Computed values

compound  system  method  remark  reaction threshold energy from thermochemistry at 0 K [eV]
the gas-phase ion-pair formation e⁻ + SiHMe2 → SiHMe⁺ + CH3⁻ + e⁻  -  ωB97M-V//ωB97X-D3(BJ)  not checked against measurements  10.88
gas-phase dissociative electron attachment e⁻ + Mo(CNMe) → Mo⁻ + CNMe  CNMe: methyl isocyanide  CCSD(T)//ωB97X-D3(BJ)  not checked against measurements; a ground state's spin is unsure  -0.10
the gas-phase dissociative electron attachment e⁻ + Co(CO)2(NO)(NCMe) → Co(CO)2(NCMe) + NO⁻  NCMe: acetonitrile  ωB97M-V//ωB97X-D3(BJ)  not checked against measurements; spin-contaminated  1.57
gas-phase dissociative ionization e⁻ + PCl2(NHMe) → PCl2 + NHMe⁺ (rearranged) + 2 e⁻  -  ωB97M-V//ωB97X-D3(BJ)  not checked against measurements  9.30
the gas-phase dissociative electron attachment e⁻ + Al(vinyl) → Al + C2H3⁻  -  B2GP-PLYP-D3(BJ)//ωB97X-D3(BJ)  not checked against measurements  2.81
gas-phase dissociative ionization e⁻ + SiI(OMe)3 → SiI(OMe)2⁺ + OCH3 + 2 e⁻  -  r2SCAN-D4//ωB97X-D3(BJ)  not checked against measurements  11.40
gas-phase dissociative ionization e⁻ + styrene → C8H7⁺ (SMILES [CH]=Cc1ccccc1) (rearranged) + H + 2 e⁻  -  CCSD(T)//ωB97X-D3(BJ)  -  11.16
the gas-phase ion-pair formation e⁻ + WF5(NH2) → WF5⁺ + NH2⁻ + e⁻  -  B2GP-PLYP-D3(BJ)//ωB97X-D3(BJ)  not checked against measurements  11.78
the gas-phase dissociative ionization e⁻ + SiH3(OMe) → SiH2(OMe)⁺ + H + 2 e⁻  -  r2SCAN-D4//ωB97X-D3(BJ)  not checked against measurements  10.89
electron-induced cleavage of a free TiO(OH) molecule into neutral TiO, the OH⁺ fragment ion and 2 outgoing electrons  -  PBE0-D3(BJ)//ωB97X-D3(BJ)  not checked against measurements  17.40
F⁻ + CFClI⁺ ion-pair channel of gas-phase CF2ClI under electron impact  -  PBE0-D3(BJ)//ωB97X-D3(BJ)  not checked against measurements  9.36
gas-phase dissociative ionization e⁻ + SnMe(OH) → SnMe + OH⁺ + 2 e⁻  -  ωB97M-V//ωB97X-D3(BJ)  not checked against measurements  16.89
electron-induced cleavage of a free WCl3(NH2) molecule into neutral WCl3, the NH2⁺ fragment ion and 2 outgoing electrons  -  ωB97M-V//ωB97X-D3(BJ)  not checked against measurements  14.70
gas-phase dissociative ionization e⁻ + InCl2(OMe) → InCl(OMe)⁺ + Cl + 2 e⁻  -  r2SCAN-D4//ωB97X-D3(BJ)  not checked against measurements  11.49
the gas-phase dissociative ionization e⁻ + WOF4(NHMe2) → WOF4⁺ + HNMe2 + 2 e⁻  -  r2SCAN-D4//ωB97X-D3(BJ)  not checked against measurements  13.74
reaction WO2S(g) + e⁻ → WO2⁺(g) + S(g) + 2e⁻  -  PBE0-D3(BJ)//ωB97X-D3(BJ)  not checked against measurements  13.21
the gas-phase dissociative ionization e⁻ + SiMe3(CH2tBu) → SiMe2(CH2tBu) + CH3⁺ + 2 e⁻  -  r2SCAN-D4//ωB97X-D3(BJ)  not checked against measurements  13.70
gas-phase dissociative ionization e⁻ + PH2(OtBu) → PH2 + OtBu⁺ (rearranged) + 2 e⁻  -  B2GP-PLYP-D3(BJ)//ωB97X-D3(BJ)  not checked against measurements  9.16
the gas-phase ion-pair formation e⁻ + ScBr → Sc⁺ + Br⁻ + e⁻  -  PBE0-D3(BJ)//ωB97X-D3(BJ)  not checked against measurements; a ground state's spin is unsure  7.16
gas-phase electron-impact dissociative ionization GeBr2I2 + e⁻ → Br⁺ + GeBrI2 + 2e⁻  -  ωB97M-V//ωB97X-D3(BJ)  not checked against measurements  14.59
gas-phase electron-impact dissociative ionization TiCl4(PH3) + e⁻ → Cl⁺ + TiCl3(PH3) + 2e⁻  -  ωB97M-V//ωB97X-D3(BJ)  not checked against measurements  16.04
the gas-phase dissociative ionization e⁻ + InCl2(StBu) → InCl2⁺ + StBu + 2 e⁻  -  r2SCAN-D4//ωB97X-D3(BJ)  not checked against measurements  11.01
gas-phase dissociative electron attachment e⁻ + SH(NEtMe) → S(NEtMe)⁻ + H  -  PBE0-D3(BJ)//ωB97X-D3(BJ)  not checked against measurements  1.70
dissociative attachment of a free electron to MnO3Cl (gas phase, products MnO2Cl⁻ and O)  -  CCSD(T)//ωB97X-D3(BJ)  not checked against measurements; some of this molecule's thresholds have a large triples correction; a ground state's spin is unsure  0.58
the gas-phase dissociative ionization e⁻ + Rh(MeCp)(cod) → Rh(cod)⁺ + MeCp + 2 e⁻  cod: 1,5-cyclooctadiene  B2GP-PLYP-D3(BJ)//ωB97X-D3(BJ)  not checked against measurements  10.25
gas-phase dissociative electron attachment e⁻ + Nb(NtBu)(NEt2) → Nb(NtBu)⁻ + NEt2  -  r2SCAN-D4//ωB97X-D3(BJ)  not checked against measurements; a ground state's spin is unsure  2.47
reaction GeBr3(g) + e⁻ → GeBr2⁺(g) + Br(g) + 2e⁻  -  r2SCAN-D4//ωB97X-D3(BJ)  not checked against measurements  11.21
gas-phase dissociative ionization e⁻ + AuMe2(PMe3) → AuMe(PMe3) + CH3⁺ + 2 e⁻  -  PBE0-D3(BJ)//ωB97X-D3(BJ)  not checked against measurements  10.23
gas-phase dissociative ionization e⁻ + SiMe2F(NHSiMe3) → SiMeF(NHSiMe3) + CH3⁺ + 2 e⁻  -  B2GP-PLYP-D3(BJ)//ωB97X-D3(BJ)  not checked against measurements  13.75
the gas-phase dissociative electron attachment e⁻ + RhOBr2 → RhBr2⁻ + O  -  B2GP-PLYP-D3(BJ)//ωB97X-D3(BJ)  not checked against measurements  0.62
gas-phase electron-impact dissociative ionization SiHClBr2 + e⁻ → Br⁺ + SiHClBr + 2e⁻  -  CCSD(T)//ωB97X-D3(BJ)  not checked against measurements  15.58
reaction SnCl(OH)2(g) + e⁻ → Sn(OH)2⁺(g) + Cl(g) + 2e⁻  -  B2GP-PLYP-D3(BJ)//ωB97X-D3(BJ)  not checked against measurements  11.22